hexagonal GeO2, complex of fluorine incorporated on the oxygen sublattice and an oxygen vacancy, charge 0, spin 1/2, about C1 symmetry, nucleus: O with 2 Ge at 1.73 to 1.78 Å, 1.78 Å from the atom with the most spin, the lower in isotropic coupling's size of 2 such by HSE (remark: this charge is never the stable one) → smallest-magnitude principal value of the ¹⁷O hyperfine tensor -19.7 MHz, oxygen-17 hyperfine interaction tensor eigenvalue with the middle absolute value -20.5 MHz, largest-magnitude principal value of the ¹⁷O hyperfine tensor -44.5 MHz, A_iso^core(¹⁷O) 6.11 MHz
baddeleyite-type HfO2, complex of carbon incorporated on the oxygen sublattice and titanium incorporated on the hafnium sublattice, charge +1, spin 1/2, on the O site with 3 Hf at a mean 2.08 Å, about C1 symmetry, nucleus: O with 3 Hf at 2.03 to 2.13 Å, 2.82 Å from the atom with the most spin by HSE (remark: this charge is never the stable one) → smallest-magnitude principal value of the ¹⁷O hyperfine tensor -12.6 MHz, oxygen-17 hyperfine interaction tensor eigenvalue with the middle absolute value -12.7 MHz, largest-magnitude principal value of the ¹⁷O hyperfine tensor -26.8 MHz, A_iso^core(¹⁷O) 3.55 MHz
β-Ga2O3, complex of germanium incorporated on the gallium sublattice and zinc incorporated on the gallium sublattice, charge +1, spin 1/2, on the Ga site with 4 O at a mean 1.84 Å and the Ga site with 4 O at a mean 1.84 Å, about C1 symmetry, nucleus: O with 2 Ga at 1.91 to 2.03 Å and 1 Zn at 2.01 Å, with the most spin by HSE → smallest-magnitude principal value of the ¹⁷O hyperfine tensor 41.8 MHz, oxygen-17 hyperfine interaction tensor eigenvalue with the middle absolute value 42.5 MHz, largest-magnitude principal value of the ¹⁷O hyperfine tensor -293 MHz, A_iso^core(¹⁷O) 96.1 MHz
wurtzite ZnO in P63mc, Cu on Zn's site next to N on O's site, charge -1, spin 1/2, about C3v symmetry, nucleus: O with 3 Zn at 1.95 Å and 1 Cu at 2.04 Å, 2.04 Å from the atom with the most spin, mean of 3 alike by HSE → smallest-magnitude principal value of the ¹⁷O hyperfine tensor -5.66 MHz, oxygen-17 hyperfine interaction tensor eigenvalue with the middle absolute value -6.18 MHz, largest-magnitude principal value of the ¹⁷O hyperfine tensor -20.6 MHz, A_iso^core(¹⁷O) 3.47 MHz
alpha-Al2O3 in R-3c, complex of lanthanum incorporated on the aluminum sublattice and zinc incorporated on the aluminum sublattice, charge 0, spin 1/2, about C1 symmetry, nucleus: O with 4 Al at 1.85 to 1.98 Å, 2.54 Å from the atom with the most spin by HSE → smallest-magnitude principal value of the ¹⁷O hyperfine tensor 0.88 MHz, oxygen-17 hyperfine interaction tensor eigenvalue with the middle absolute value 0.92 MHz, largest-magnitude principal value of the ¹⁷O hyperfine tensor -16.5 MHz, A_iso^core(¹⁷O) 4.60 MHz
anatase TiO2 in I41/amd, complex of aluminum incorporated on the titanium sublattice and nitrogen incorporated on the oxygen sublattice, charge +1, spin 1/2, about Cs symmetry, nucleus: O with 1 N at 1.33 Å and 2 Ti at 2.02 to 2.16 Å, 1.33 Å from the atom with the most spin by HSE → smallest-magnitude principal value of the ¹⁷O hyperfine tensor 17.8 MHz, oxygen-17 hyperfine interaction tensor eigenvalue with the middle absolute value 23.1 MHz, largest-magnitude principal value of the ¹⁷O hyperfine tensor -138 MHz, A_iso^core(¹⁷O) 44.3 MHz
cubic Y2O3 in Ia-3, Cl on O's site, charge -1, spin 1, about C1 symmetry, nucleus: O with 4 Y at 2.23 to 2.28 Å, 6.76 Å from the atom with the most spin by HSE → smallest-magnitude principal value of the ¹⁷O hyperfine tensor -6.22 MHz, oxygen-17 hyperfine interaction tensor eigenvalue with the middle absolute value -6.44 MHz, largest-magnitude principal value of the ¹⁷O hyperfine tensor -11.9 MHz, A_iso^core(¹⁷O) 1.19 MHz
monoclinic ZrO2 in P21/c, indium incorporated on the zirconium sublattice, charge +1, spin 1, about C1 symmetry, nucleus: O with 2 Zr at 2.08 to 2.13 Å and 1 O at 2.32 Å, 2.98 Å from the atom with the most spin by HSE (remark: a lower, rearranged state exists) → smallest-magnitude principal value of the ¹⁷O hyperfine tensor 25.5 MHz, oxygen-17 hyperfine interaction tensor eigenvalue with the middle absolute value 27.0 MHz, largest-magnitude principal value of the ¹⁷O hyperfine tensor -124 MHz, A_iso^core(¹⁷O) 43.2 MHz
MgO in Fm-3m, B on Mg's site next to a vacancy of O, charge +2, spin 1/2, about Cs symmetry, nucleus: O with 6 Mg at 2.08 to 2.13 Å, 2.08 Å from the atom with the most spin, mean of 2 alike by HSE → smallest-magnitude principal value of the ¹⁷O hyperfine tensor -16.0 MHz, oxygen-17 hyperfine interaction tensor eigenvalue with the middle absolute value -16.0 MHz, largest-magnitude principal value of the ¹⁷O hyperfine tensor -26.1 MHz, A_iso^core(¹⁷O) 2.36 MHz
quartz (SiO2) in P3221, osmium incorporated on the silicon sublattice, charge +2, spin 1, about C2 symmetry, nucleus: O with 2 Si at 1.59 to 1.64 Å, 3.52 Å from the atom with the most spin, mean of 2 alike by HSE (remark: the ground state is unsure) → smallest-magnitude principal value of the ¹⁷O hyperfine tensor -0.16 MHz, oxygen-17 hyperfine interaction tensor eigenvalue with the middle absolute value -0.26 MHz, largest-magnitude principal value of the ¹⁷O hyperfine tensor -1.61 MHz, A_iso^core(¹⁷O) 0.24 MHz
ordered Hf0.5Zr0.5O2 in Pc, complex of aluminum incorporated on the zirconium sublattice and aluminum incorporated on the zirconium sublattice, polar orthorhombic phase, Hf and Zr in alternate (001) planes, charge -1, spin 1/2, about C1 symmetry, nucleus: O with 1 Al at 1.86 Å, 1 Hf at 2.14 Å and 1 Zr at 2.29 Å, 2.85 Å from the atom with the most spin by HSE (remark: this charge is never the stable one) → smallest-magnitude principal value of the ¹⁷O hyperfine tensor -0.52 MHz, oxygen-17 hyperfine interaction tensor eigenvalue with the middle absolute value -0.64 MHz, largest-magnitude principal value of the ¹⁷O hyperfine tensor -17.8 MHz, A_iso^core(¹⁷O) 4.69 MHz
hafnon (HfSiO4), complex of titanium incorporated on the hafnium sublattice and an oxygen vacancy, charge -2, spin 1, about Cs symmetry, nucleus: O with 1 Si at 1.58 Å and 1 Hf at 1.99 Å, 2.89 Å from the atom with the most spin by HSE → smallest-magnitude principal value of the ¹⁷O hyperfine tensor -3.22 MHz, oxygen-17 hyperfine interaction tensor eigenvalue with the middle absolute value -3.30 MHz, largest-magnitude principal value of the ¹⁷O hyperfine tensor -5.84 MHz, A_iso^core(¹⁷O) 0.39 MHz